Computed values

tetragonal Ca2RuNbO6 [I4/m] was studied in SCAN, where its density of states within about 0.2 eV of the Fermi level equals 0.247 states/eV per atom, its spin polarisation near the Fermi level equals -99.58 % and its largest spin moment on one atom equals 0.798 μB.

trigonal SnSiO4 [P321] was studied in PBEsol, where its volume equals 19.7 Å³/atom.

Within PBE0@PBE, gamma-tellurium(IV) oxide ((100)-plane biaxial strain: +2%, cell clamped out of plane) is found to have a theoretical band gap of 4.73 eV. In the lab, unstrained TeO2 (α, P41212) shows an optical gap of 3.75 eV.

Within r2SCAN, monoclinic sodium indium double tungstate [P2] (remark: doubtful: it includes the strain energy of another functional's geometry) is found to have a formation energy of -2.27 eV/atom.

tetragonal Ta2NbMo2C5 [I4/mmm] was studied in r2SCAN (remark: doubtful: it includes the strain energy of another functional's geometry), where its formation energy equals -0.39 eV/atom.

Within r2SCAN, monoclinic Hf3W3C5 [Cm] (ε_biax = +0.5% in the (001) plane) is found to have a density of states within about 0.4 eV of the Fermi level of 0.349 states/eV per atom, an energy relative to the unstrained cell of 0.877 meV/atom and a mean in-plane stress, positive in tension of 2.389 GPa.

Within r2SCAN+rVV10, hexagonal gallium mononitride [P63/mmc] (P = 3 GPa) is found to have a lattice constant a of 3.172 Å, a lattice constant c of 6.436 Å, a density of 4.957 g/cm³, a mean distance to the nearest neighbour of 1.832 Å and a mean distance from the Ga site to its 3 nearest neighbours of 1.832 Å. As measured, GaN (wurtzite, P63mc) at ambient pressure has a density of 6.15 g/cm³.

Within PBEsol, tetragonal ZrCuSi2 [P4/nmm] (ε_biax = -1% in the (001) plane) is found to have a density of states within about 0.2 eV of the Fermi level of 0.381 states/eV per atom, an energy relative to the unstrained cell of 2.390 meV/atom and a mean in-plane stress, positive in tension of -2.641 GPa.

Within PBE, tetragonal EuCa [P4/mmm] (remark: not the ground state; doubtful) is found to have a density of states within about 0.2 eV of the Fermi level of 1.541 states/eV per atom and a spin polarisation near the Fermi level of 42.05 %.

tetragonal GeSi2 [I-4m2] (ε_biax = -0.5% in the (001) plane) was studied in LDA, where its theoretical band gap equals 0.38 eV.

orthorhombic WMoCSi [Pmm2] was studied in PBE, where its formation energy equals 0.02 eV/atom.

SiSn [P-3m1] was studied in RPBE (remark: doubtful: it includes the strain energy of another functional's geometry), where its formation energy equals 0.20 eV/atom.